crystal	system	method	integrated spin density summed over all Mg sites [electrons]	integrated spin density summed over all Ni sites [electrons]	integrated spin density summed over all O sites [electrons]
periclase (MgO)	Ni substitutional on Mg, charge 0, spin 1, about Oh symmetry	r2SCAN on HSE06 geometries	0.01	1.66	0.33